Computed values

r2SCAN+rVV10//rev-vdW-DF2 gives splitting of Ru(PF3)5* into Ru(PF3)4* and PF3* on the (0001) face of ruthenium with preadsorbed oxygen at 5.0 × 10¹⁴ cm⁻² (slab area 1.59 × 10⁻¹⁴ cm² per cell) (remark: the same calculation in rev-vdW-DF2 missed its lab check on clean surfaces' barriers; the barrier may be too high, as the path starts above the reactants' lowest state; the clean surface's value is doubtful; further bonds break past the saddle) an energy of the transition state less that on the clean surface, both relative to the gas of 1.10 eV.
rev-vdW-DF2 predicts that the bond-breaking step CH3OH* → CH2OH* + hydrogen adatom on molybdenum (110) with a preadsorbed N(CH3)2 density of 4.5 nm⁻² (slab area 1.12 × 10⁻¹⁴ cm² per cell) (remark: this method missed its lab check on clean surfaces' barriers; the layer rearranges into a higher form than its reference, and a lower one may exist; it binds differently on the clean surface) has an energy of the transition state less that on the clean surface, both relative to the gas of 0.51 eV.
r2SCAN+rVV10//rev-vdW-DF2 predicts that H2O2* → OOH* + H* on acac-precovered Ir(111) (3.1 acac/nm²) (1.61 nm² cell, acac: acetylacetonate) (remark: the same calculation in rev-vdW-DF2 missed its lab check on clean surfaces' barriers; the layer has a lower arrangement that the search missed; the search may have missed a lower arrangement of the layer; it binds differently on the clean surface; the clean surface's cell may differ in width) has an energy of the transition state less that on the clean surface, both relative to the gas of 0.08 eV.
RPBE//rev-vdW-DF2 predicts that the reaction SiH2I2* → SiH2I* + I* on Si-terminated tetragonal MoSi2(112) precovered with 5.6 I per nm² (1.24 nm² cell) (remark: the barrier may be far too high, as the path may not begin at the reactant's lowest pose; the surface itself rearranges; the layer rearranges into a higher form than its reference, and a lower one may exist; the search may have missed a lower arrangement of the layer; it binds differently on the clean surface) has an energy of the transition state less that on the clean surface, both relative to the gas of 2.34 eV.
rev-vdW-DF2 predicts that the elementary step Si2H6(ads) + I(ads) → SiH3SiH2(ads) + HI(ads) on Si-terminated Mo3Si(110) at a precoverage of 5.9 I nm⁻² (slab area 1.35 × 10⁻¹⁴ cm² per cell) (remark: this method missed its lab check on clean surfaces' barriers; the barrier may be too high, as the path starts above the reactants' lowest state; the layer rearranges into a higher form than its reference, and a lower one may exist; it binds differently on the clean surface) has an energy of the transition state less that on the clean surface, both relative to the gas of 2.55 eV.
RPBE//rev-vdW-DF2 gives SiH2I2* → SiH2I* + I* on Cl-precovered, Si-terminated NiSi2(111) (8.7 Cl/nm²) (slab area 1.15 × 10⁻¹⁴ cm² per cell) (remark: the barrier may be too high, as the path starts above the reactants' lowest state; the surface itself rearranges; the layer rearranges into a higher form than its reference, and a lower one may exist; it binds differently on the clean surface) an energy of the transition state less that on the clean surface, both relative to the gas of 3.47 eV.
optB88-vdW//rev-vdW-DF2 predicts that the reaction RhCp(CO)2* → Rh(CO)2* + (Cp)* on Rh(211) precovered with 7.3 CO per nm² (slab area 1.78 × 10⁻¹⁴ cm² per cell) (remark: the same calculation in rev-vdW-DF2 missed its lab check on clean surfaces' barriers; the barrier may be too high, as the path starts above the reactants' lowest state; the clean surface's value is doubtful) has an energy of the transition state less that on the clean surface, both relative to the gas of 1.86 eV.
RPBE//rev-vdW-DF2 predicts that the reaction WOCl4* → WOCl3* + Cl* on Si-terminated tetragonal WSi2(112) precovered with 4.8 CH3 per nm² (1.24 nm² cell) (remark: the surface itself rearranges; the layer rearranges into a higher form than its reference, and a lower one may exist; the clean surface was searched harder than the layer; DFT didn't follow the whole path; it binds differently on the clean surface; the clean surface's value is doubtful) has an energy of the transition state less that on the clean surface, both relative to the gas of 3.27 eV.
rev-vdW-DF2 gives the reaction Ni(tmeda)Cl2* → Ni(CH3N(CH2)CH2CH2N(CH3)CH3)Cl2* + H* on Ni/Si-terminated NiSi(111) precovered with 2.6 N(CH3)2 per nm² (1.54 nm² cell, tmeda: tetramethylethylenediamine) (remark: this method missed its lab check on clean surfaces' barriers; the barrier may be too low, as DFT didn't follow the whole path; it binds differently on the clean surface) an energy of the transition state less that on the clean surface, both relative to the gas of 0.92 eV.
r2SCAN+rVV10//rev-vdW-DF2 gives SiH3N(CH3)2* → SiH2N(CH3)2* + H* on Si-terminated C54-TiSi2(111) with preadsorbed CH3CH(CH3)O at 4.4 nm⁻² (slab area 1.36 × 10⁻¹⁴ cm² per cell) (remark: the same calculation in rev-vdW-DF2 missed its lab check on clean surfaces' barriers; the layer has a lower arrangement that the search missed; the surface itself rearranges; counts from the reactant's rearranged layer; the top may be too high, as its layer is in a higher form than the reactant's; the search may have missed a lower arrangement of the layer; it binds differently on the clean surface) an energy of the transition state less that on the clean surface, both relative to the gas of 2.44 eV.
r2SCAN+rVV10//rev-vdW-DF2 predicts that the reaction Cu(hfac)(vtms)* → Cu(CF3C(O)CC(CF3)O)(vtms)* + H* on Al-terminated θ-CuAl2(001) precovered with 1.6 CH3CH(CH2)CH3 per nm² (1.83 nm² cell, hfac: hexafluoroacetylacetonate, vtms: vinyltrimethylsilane, SiC5H12) (remark: the same calculation in rev-vdW-DF2 missed its lab check on clean surfaces' barriers; the layer has a lower arrangement that the search missed; the clean surface was searched harder than the layer; the clean surface's value is doubtful; it binds differently on the clean surface) has an energy of the transition state less that on the clean surface, both relative to the gas of 0.57 eV.
r2SCAN+rVV10//rev-vdW-DF2 predicts that the elementary step TaBr5* → TaBr4* + Br* on TaSi2(10-12) (Si termination) with N(CH3)2 pre-adsorbed at 3.9 per nm² (slab area 1.53 × 10⁻¹⁴ cm² per cell) (remark: the same calculation in rev-vdW-DF2 missed its lab check on clean surfaces' barriers; the surface itself rearranges; it binds differently on the clean surface) has an energy of the transition state less that on the clean surface, both relative to the gas of 1.63 eV.
optB88-vdW//rev-vdW-DF2 gives the reaction ScCp2Cl* → Sc(cyclo[CCHCHCHCH])CpCl* + H* on Al/Sc-terminated Al3Sc(111) precovered with 6.9 Cl per nm² (2.03 nm² cell) (remark: the same calculation in rev-vdW-DF2 missed its lab check on clean surfaces' barriers) an energy of the transition state less that on the clean surface, both relative to the gas of 0.72 eV.
optB88-vdW//rev-vdW-DF2 gives the reaction SiH3Cl* → SiH2Cl* + H* on Si-terminated PtSi(011) (axes b < a < c) precovered with 4.4 PF3 per nm² (1.58 nm² cell) (remark: the same calculation in rev-vdW-DF2 missed its lab check on clean surfaces' barriers; the layer has a lower arrangement that the search missed; counts from the reactant's rearranged layer; the search may have missed a lower arrangement of the layer; the clean surface was searched harder than the layer) an energy of the transition state less that on the clean surface, both relative to the gas of -0.25 eV.
optB88-vdW//rev-vdW-DF2 predicts that the reaction Si3H8* → SiH3SiH2* + SiH3* on Si-terminated CoSi2(111) precovered with 3.4 (EtCp) per nm² (slab area 1.49 × 10⁻¹⁴ cm² per cell) (remark: the same calculation in rev-vdW-DF2 missed its lab check on clean surfaces' barriers; the layer has a lower arrangement that the search missed; only an estimate, as no saddle converged; the clean surface's cell may differ in width; it binds differently on the clean surface) has an energy of the transition state less that on the clean surface, both relative to the gas of 2.18 eV.
rev-vdW-DF2 predicts that the reaction Co(iPr-amd)2* → Co(iPr-amd)* + iPr-amd* on Co/Si-terminated CoSi(100) precovered with 20.5 Co per nm² (1.56 nm² cell, iPr-amd: N,N'-diisopropylacetamidinate) (remark: this method missed its lab check on clean surfaces' barriers; the clean surface was searched harder than the layer; only an estimate, as no saddle converged; the clean surface's value is doubtful) has an energy of the transition state less that on the clean surface, both relative to the gas of 0.35 eV.